Calculated properties

PBE+D3(BJ) run on monoclinic SbSeS (C2/m, monoclinic) finished: cell volume per atom = 24.1 Å³ per atom
r²SCAN run on tetragonal Pb2WTeO8 (I-4, tetragonal), lattice fixed to that of Ba2WTeO8 finished: mean distance to the closest neighbouring atom = 1.976 Å, average Pb-site bond length (8 nearest neighbors) = 2.750 Å